## amorphous InGaZnO4 of low density (5.24 g/cm³), O atom (bonded to 3 In and 1 Ga at 1.83 to 2.35 Å), defect-free, quenched sample 7
LAK on r²SCAN geometries results
remark: such values missed their lab check; a learned potential made the glass
¹⁷O quadrupolar coupling constant C_Q: -2.63 MHz